First-principles data

HSE06 + spin-orbit coupling run on InP0.375As0.625/Ga0.5625In0.4375As, (001) orientation, at the in-plane lattice constant of InP finished: electron barrier from the first layer into the second = -0.005 eV, hole barrier from the first layer into the second = -0.065 eV, calculated first layer's gap = 0.697 eV, calculated second layer's gap = 0.627 eV
HSE06 + spin-orbit coupling run on Ga0.9375In0.0625Sb/Ga0.4375Al0.5625Sb, (001) orientation, at the in-plane lattice constant of AlAs0.0625Sb0.9375 finished: electron barrier from the first layer into the second = 0.489 eV, hole barrier from the first layer into the second = 0.268 eV, calculated first layer's gap = 0.481 eV, calculated second layer's gap = 1.238 eV
HSE06 + spin-orbit coupling run on Al0.8125In0.1875P/GaP0.5625As0.4375, (001) orientation, at the in-plane lattice constant of GaAs0.1875P0.8125 finished: electron barrier from the first layer into the second = 0.531 eV, hole barrier from the first layer into the second = -0.735 eV, calculated first layer's gap = 2.141 eV, calculated second layer's gap = 1.937 eV
HSE06 + spin-orbit coupling run on ZnSe0.875Te0.125/Zn0.6875Mg0.3125S0.4375Se0.5625 on GaAs(001) finished: electron barrier from the first layer into the second = 0.104 eV, hole barrier from the first layer into the second = 0.718 eV, calculated first layer's gap = 2.072 eV, calculated second layer's gap = 2.893 eV
HSE06 + spin-orbit coupling run on Al0.375Ga0.625As/GaAs0.4375P0.5625 on GaAs0.4375P0.5625(001) finished: electron barrier from the first layer into the second = 0.139 eV, hole barrier from the first layer into the second = 0.141 eV, calculated first layer's gap = 1.742 eV, calculated second layer's gap = 2.023 eV
HSE06 + spin-orbit coupling run on CdS/Cd0.3125Zn0.6875Se, (001) orientation, at the in-plane lattice constant of Cd0.3125Zn0.6875Se finished: electron barrier from the first layer into the second = 0.399 eV, hole barrier from the first layer into the second = -0.579 eV, calculated first layer's gap = 2.092 eV, calculated second layer's gap = 1.913 eV
a dielectric-dependent hybrid + spin-orbit coupling run on Ba0.5Sr0.5Sn0.5Ti0.5O3/YLuO3, (001) orientation, at the in-plane lattice constant of Ba0.5Sr0.5Sn0.5Ti0.5O3 (remark: this method failed a lab check: barrier for electrons) finished: electron barrier from the first layer into the second = 1.868 eV
HSE06 + spin-orbit coupling run on Sn0.03125Si0.96875/Ge0.84375Si0.15625, (001) orientation, at the in-plane lattice constant of Ge finished: electron barrier from the first layer into the second = 0.725 eV, hole barrier from the first layer into the second = -0.381 eV, calculated first layer's gap = 0.500 eV, calculated second layer's gap = 0.844 eV
HSE06 + spin-orbit coupling run on Zn0.375Cd0.625S/In0.5Ga0.5P on Ge(110) (remark: this method failed a lab check: barrier for electrons) finished: electron barrier from the first layer into the second = 0.486 eV
HSE06 + spin-orbit coupling run on Ge0.90625Si0.09375/Ge0.5Si0.5, (001) orientation, at the in-plane lattice constant of Ge0.5Si0.5 finished: electron barrier from the first layer into the second = -0.216 eV, hole barrier from the first layer into the second = 0.429 eV, calculated first layer's gap = 0.756 eV, calculated second layer's gap = 0.968 eV
a dielectric-dependent hybrid + spin-orbit coupling run on BaHf0.75Ti0.25O3/KNbO3 on LaAl0.25Lu0.75O3(001) (remark: this method failed a lab check: barrier for electrons) finished: electron barrier from the first layer into the second = -1.190 eV
a dielectric-dependent hybrid + spin-orbit coupling run on SrTiO3/LaIn0.5Al0.5O3, (001) orientation, at the in-plane lattice constant of BiGa0.75Sc0.25O3 (remark: this method failed a lab check: barrier for electrons) finished: electron barrier from the first layer into the second = 2.612 eV
HSE06 + spin-orbit coupling run on AlP/AlP0.4375As0.5625, (001) orientation, at the in-plane lattice constant of Al0.5625Ga0.4375P finished: electron barrier from the first layer into the second = 0.056 eV, hole barrier from the first layer into the second = -0.453 eV, calculated first layer's gap = 2.231 eV, calculated second layer's gap = 1.833 eV
a dielectric-dependent hybrid + spin-orbit coupling run on Na0.5K0.5TaO3/Sr0.5Ca0.5Sn0.25Ge0.75O3, (001) orientation, at the in-plane lattice constant of Na0.5K0.5TaO3 (remark: this method failed a lab check: barrier for electrons) finished: electron barrier from the first layer into the second = -0.383 eV
HSE06 + spin-orbit coupling run on In0.6875Al0.3125As0.8125P0.1875/InP, (001) orientation, at the in-plane lattice constant of InP finished: electron barrier from the first layer into the second = -0.042 eV, hole barrier from the first layer into the second = 0.255 eV, calculated first layer's gap = 1.172 eV, calculated second layer's gap = 1.384 eV
a dielectric-dependent hybrid + spin-orbit coupling run on β-AlGaO3/β-Ga1.5Al0.5O3, (001) orientation, at the in-plane lattice constant of β-Ga2O3 finished: electron barrier from the first layer into the second = -0.494 eV, calculated first layer's gap = 6.044 eV, calculated second layer's gap = 5.391 eV